DFT results

hybrid DFT (HSE06) predicts that Na3Ag3As2 (R-3m) (+2.4% uniaxial strain along [1-100]) has a theoretical band gap of 0.86 eV. DFT (LDA) gives BaTaO3 (Pm-3m) a volume per atom of 13.3 Å³/atom.